Computed values

We ran r2SCAN+rVV10 on a wurtzite-structured Zn0.67Mg0.33O(0001) thin film with molybdenum-terminated MoN(0001) top and bottom electrodes shorted together (8-cation-plane film, minority cations ordered in zigzag chains, NiAs-prototype MoN strained to the film's in-plane lattice, single domain) (remark: not checked against measurements) and found that its minimum principal strain of the electrode matched to the film (tensile positive) is -1.7 % and its electrode ε_1 (higher principal value, matched to film, tensile +) is -1.7 %.
When an N-terminated TiN(111) / Hf0.5Zr0.5O2 (001) (monoclinic, space group P21/c) / N-terminated TiN(111) capacitor with shorted electrodes (8 cation planes thick, ordered alloy, clamped to the polar phase's lattice, twofold axis a along the polar phase's long axis, rock-salt TiN strained to fit the film, abrupt single-domain model) is calculated with r2SCAN+rVV10 (remark: not checked against measurements), the minimum principal strain of the electrode matched to the film (tensile positive) is 1.2 % and the electrode ε_1 (higher principal value, matched to film, tensile +) is 1.4 %.
We ran r2SCAN+rVV10 on a shorted capacitor of monoclinic (P21/c) Hf0.5Zr0.5O2 (001) between Ni(001) electrodes (8 cation planes thick, ordered alloy, clamped to the polar phase's lattice, twofold axis a along the polar phase's long axis, fcc Ni strained to fit the film, abrupt single-domain model) (remark: not checked against measurements) and found that its minimum principal strain of the electrode matched to the film (tensile positive) is -3.2 % and its electrode ε_1 (higher principal value, matched to film, tensile +) is 0.8 %.
We ran r2SCAN+rVV10 on a wurtzite Zn0.67Mg0.33O(0001) thin-film capacitor with its top and bottom Au(111) electrodes shorted together (8 cation layers thick, ordered alloy with minority cations in zigzag chains, fcc Au strained to match the film, abrupt interfaces, single domain) (remark: not checked against measurements) and found that its minimum principal strain of the electrode matched to the film (tensile positive) is -3.6 % and its electrode ε_1 (higher principal value, matched to film, tensile +) is -3.5 %.
When a wurtzite AlN(0001) thin-film capacitor with its top and bottom Al(111) electrodes shorted together (film thickness 12 cation planes, face-centered cubic aluminum strained in-plane to match the film, atomically sharp interfaces, single-domain state) is calculated with r2SCAN+rVV10 (remark: not checked against measurements), the minimum principal strain of the electrode matched to the film (tensile positive) is -2.9 % and the electrode ε_1 (higher principal value, matched to film, tensile +) is -2.9 %.
We ran r2SCAN+rVV10 on a shorted capacitor of tetragonal (P42/nmc) ZrO2 (100) between N-ended TiN(111) electrodes (8 cation planes thick, clamped to the polar phase's lattice, pseudocubic indices, fourfold axis in the plane along the polar phase's long axis, rock-salt TiN strained to fit the film, abrupt single-domain model) (remark: not checked against measurements) and found that its minimum principal strain of the electrode matched to the film (tensile positive) is 1.7 % and its electrode ε_1 (higher principal value, matched to film, tensile +) is 1.9 %.
When the HfN/Zn0.67Mg0.33O/HfN stack in short circuit ((0001)-oriented wurtzite film, Hf-terminated (111) electrodes) (monodomain film with 8 cation planes, chemically ordered with the minority cation in zigzag chains, lattice mismatch taken up by straining the rocksalt HfN) is calculated with r2SCAN+rVV10 (remark: not checked against measurements), the minimum principal strain of the electrode matched to the film (tensile positive) is 1.4 % and the electrode ε_1 (higher principal value, matched to film, tensile +) is 1.5 %.